Task: estimate the HSE06 result for interstitial Si (Siᵢ) in 3C-SiC in F4̄3m (3C host, spin-1/2 center in the +3 charge state, symmetry close to C_3v) (remark: the cell is far too small for this state).
Answer: summed spin population Σρ(C) 0.22 electrons and summed spin population Σρ(Si) 0.78 electrons